Task: estimate the hybrid DFT (HSE06) result for CsOH·3H2O(10-1) surface (P21/c) (H termination above CsH, from the bulk band edges).
Answer: ionization energy 6.80 eV